DFT results

crystal & method & minimum Hf-Hf bond length between adsorbate and surface [Å] & smallest bond length between Cl of the adsorbate and Hf of the surface [Å] & smallest bond length between N of the adsorbate and Hf of the surface [Å] & longest Hf–C bond in the adsorbed species [Å] & C–C bond length in the adsorbate [Å] & longest Hf–Cl bond in the adsorbed species [Å] \\
\hline
HfCp(NH)Cl3 adsorbed on Hf/N-terminated HfN(100) & rev-vdW-DF2 & 3.49 & 2.59 & 2.12 & 2.53 & 1.42 & 2.68 \\